Simulation summary

| Formula | Space group | Case | Theory | Remark | Result |
|---|---|---|---|---|---|
| barium strontium magnesium oxide (BaSrMg2O8) | C2, #5 | 1/1 superlattice | r2SCAN | - | enthalpy of formation -1.83 eV per atom |
| CsKCAs2 | C2/m, #12 | 2/2 superlattice | HSE06 | doubtful | me* 1.27 m0 |
| barium strontium magnesium silicide (BaSrMg2Si2) | P4mm, #99 | - | AM05 | doubtful: it includes the strain energy of another functional's geometry | enthalpy of formation -0.45 eV per atom |
| Sc4BC | P-4m2, #115 | 2/2 superlattice | PBEsol | - | theoretical bandgap energy 0.00 eV |
| Fe-Pt-Co-Ni compound Fe4Pt6CoNi | P4/mmm, #123 | 1/1 superlattice | AM05 | doubtful: it includes the strain energy of another functional's geometry | enthalpy of formation -0.15 eV per atom |
| MgLuAu2Zn2 | P-3m1 | - | SevenNet-l3i5 (machine-learned potential) | - | K0 81 GPa |
| RbKH2S2O6 | P1, #1 | 1/1 superlattice | r2SCAN | - | enthalpy of formation -1.54 eV per atom |
| Nb-Mo compound NbMo2 | P-3m1, #164 | - | WC | - | D(E) averaged from about 0.4 eV below to about 0.4 eV above EF 0.561 states/eV per atom |